We ran r2SCAN+rVV10 on a C6H2Cl3OTl(001) slab in C2/c, monoclinic (terminated by H over Cl) and found that its surface energy is 0.1 J/m².

We ran DFT-r2SCAN on a double perovskite NaBa2ReO6(100) slab (terminated by a half-occupied layer of Ba over O) and found that its surface energy is 0.9 J/m².

When a La5Sn3(100) slab in I4/mcm, tetragonal (terminated by La over Sn) is calculated with DFT-r2SCAN, the surface energy is 0.9 J/m².

We ran DFT-r2SCAN on a rhombohedral B4C(0001) slab (terminated by a half-occupied layer of C over 3 B) and found that its surface energy is 3.0 J/m².

We ran r2SCAN+rVV10 on a Tl2Cu2Hf3Se8(001) slab in C2/m, monoclinic (terminated by Se over Hf and Se) and found that its surface energy is 0.6 J/m².

When a K2V3O8(100) slab in P4bm, tetragonal (terminated by O over K) is calculated with r2SCAN+U, the surface energy is 0.6 J/m².

We ran r2SCAN+rVV10 on a CuSeO4·5H2O(01-1) slab in P-1, triclinic (terminated by O (out of O2H) over H, OH, OH (out of O2H) and OH) and found that its surface energy is 0.3 J/m².

We ran DFT-r2SCAN on an Ag6PtF12(11-20) slab in R-3, rhombohedral (terminated by Ag over F, F, Ag and 2 F) and found that its surface energy is 0.3 J/m².